* B1 N1 [F4̄3m], recoil event initiated on the nitrogen sublattice, bonded to 4 B, 184-atom cell at 0 K, kicked about 3° off [110], 33° from pointing at a bonded neighbour, on a line that passes 0.1 Å from the N atom 2.5 Å ahead: r²SCAN molecular dynamics highest kinetic energy reached by any atom except the primary knock-on atom after a recoil of 11.9 eV 2.0 eV, highest kinetic energy reached by any atom except the primary knock-on atom after a recoil of 17.2 eV 3.0 eV, highest kinetic energy reached by any atom except the primary knock-on atom after a recoil of 20.6 eV 3.5 eV, highest kinetic energy reached by any atom except the primary knock-on atom after a recoil of 24.8 eV 4.2 eV, highest kinetic energy reached by any atom except the primary knock-on atom after a recoil of 27.1 eV 4.5 eV, highest kinetic energy reached by any atom except the primary knock-on atom after a recoil of 29.7 eV 4.9 eV
* Ga1 In1 O4 Zn1, recoil event initiated on the oxygen sublattice, layered, Ga/Zn-ordered structure, axes b < a < c, bonded to 3 In and 1 Zn, 182-atom cell at 0 K, kicked along [-0.74 1 -0.52], 51° from pointing at a bonded neighbour, on a line that passes 0.7 Å from the Ga atom 3.8 Å ahead: r²SCAN molecular dynamics highest kinetic energy reached by any atom except the primary knock-on atom after a recoil of 11.9 eV 1.0 eV, highest kinetic energy reached by any atom except the primary knock-on atom after a recoil of 14.3 eV 0.8 eV, highest kinetic energy reached by any atom except the primary knock-on atom after a recoil of 15.7 eV 1.0 eV
* Mo1 S2, recoil event initiated on the sulfur sublattice, 2H polytype, bonded to 3 Mo, 150-atom cell at 0 K, at r2SCAN+rVV10's lattice, kicked about 3° off the line of one of its bonds, away from that neighbour, 98° from pointing at a bonded neighbour, 133° from the c axis, on a line that passes 0.2 Å from the S atom 4.8 Å ahead: r²SCAN molecular dynamics highest kinetic energy reached by any atom except the primary knock-on atom after a recoil of 6.91 eV 1.0 eV, highest kinetic energy reached by any atom except the primary knock-on atom after a recoil of 8.29 eV 2.4 eV, highest kinetic energy reached by any atom except the primary knock-on atom after a recoil of 9.09 eV 0.3 eV, highest kinetic energy reached by any atom except the primary knock-on atom after a recoil of 9.95 eV 0.6 eV